First-principles data

Calculations on a-(ZnO)0.64(WO3)0.2(SiO2)0.16 with DFT (r2SCAN) (remark: a learned potential made the glass) yield a static k value of 10.7.
With r2SCAN with HSE06's shift, we obtain for a-Ge50Se30Sb20 (remark: a learned potential made the glass) a refractive index at a wavelength of 1550 nm of 4.464.
Calculations on amorphous Cu55La31Al14 alloy (at.%) with DFT (r2SCAN) (remark: a learned potential made the glass) yield a mass density (ρ) of 6.655 g cm⁻³, an average coordination number of 11.3, a bond length (mean) of 3.008 angstrom and a formation energy of -0.171 eV/atom.
With DFT (r2SCAN), we obtain for a-SiO1.85N0.1 (remark: a learned potential made the glass) a formation energy of -2.79 eV/atom.
Calculations on a-Ge37As6Se57 (at.%) with DFT (r2SCAN) (remark: a learned potential made the glass) yield a static k value of 12.2.
Calculations on a-(B2O3)0.326(SiO2)0.485(K2O)0.189 with r2SCAN+rVV10 (remark: a learned potential made the glass) yield a bond length (mean) of 2.054 angstrom and a formation energy of -2.67 eV/atom.
Calculations on a-H10N50Si40 (2.957 g/cc) with DFT (r2SCAN) (remark: a learned potential made the glass) yield a static k value of 8.90.
With r2SCAN+rVV10, we obtain for a-B5C95 (at.%, 3.090 g/cc) (remark: a learned potential made the glass) a modulus of elasticity in tension of 688 GPa, an average coordination number of 3.73, a bond length (mean) of 1.535 angstrom, a formation energy of 0.578 eV/atom and a pressure (−Tr(σ)/3) of 7.0 GPa.
Calculations on a-Ge20Sb5Te27Se48 (at.%) with r2SCAN+rVV10 (remark: a learned potential made the glass) yield a mass density (ρ) of 4.726 g cm⁻³, a modulus of elasticity in tension of 16.5 GPa, an average coordination number of 2.48, a bond length (mean) of 2.508 angstrom and a formation energy of -0.106 eV/atom.
With r2SCAN with HSE06's shift, we obtain for a-Ge35Te39Se26 (at.%) (remark: a learned potential made the glass) a refractive index at a wavelength of 1550 nm of 3.601.
With r2SCAN with HSE06's shift, we obtain for a-SiO2–ZrO2 (79 mol% SiO2, 21 mol% ZrO2) (remark: a learned potential made the glass) a calculated E_Tauc of 5.91 eV and a refractive index at a wavelength of 633 nm of 1.573.
Calculations on a-Si0.71Al0.23B0.06O0.57N0.86 with DFT (r2SCAN) (remark: a learned potential made the glass) yield a static k value of 7.31.
Calculations on amorphous Ta45Si35La20 oxynitride with 34% N with hybrid DFT (HSE06) (remark: a learned potential made the glass) yield a calculated bandgap with tail states of 3.54 eV.
With r2SCAN with HSE06's shift, we obtain for a-As13Te56S31 (at.%) (remark: a learned potential made the glass; this method failed a lab check: Tauc gap, between like materials) a calculated E_Tauc of 0.752 eV.
With r2SCAN with HSE06's shift, we obtain for amorphous Sb26Si18Te56 (remark: a learned potential made the glass) a refractive index at a wavelength of 1550 nm of 3.819.
With DFT (r2SCAN), we obtain for a-HfO2–Lu2O3–La2O3 (90.7 mol% HfO2, 6.6 mol% Lu2O3, 2.7 mol% La2O3) (remark: a learned potential made the glass) a static k value of 18.9.